amorphous InGaZnO4 of low density (5.24 g/cm³), O atom (bonded to 1 In, 1 Ga and 1 Zn; 3.60 Å from the defect) at interstitial H (charge +1; as a hydroxyl; nearest metals Zn at 2.4 Å, In at 2.6 Å, In at 2.9 Å, In at 3.1 Å and Ga at 3.2 Å) by DFT (r2SCAN) (remark: such values missed their lab check; a learned potential made the glass) => ¹⁷O quadrupolar coupling constant C_Q 5.01 MHz, asymmetry ηQ of the quadrupole coupling tensor 0.43
In2O3 (amorphous), O atom (bonded to 4 In; 3.96 Å from the defect) at an O vacancy (charge +2; the missing O was bonded to 4 In; nearest metals In at 1.9 Å, In at 2.3 Å, In at 2.6 Å, In at 2.8 Å and In at 3.0 Å) by HSE06 on r2SCAN geometries (remark: such values missed their lab check; a learned potential made the glass) => ¹⁷O quadrupolar coupling constant C_Q 1.27 MHz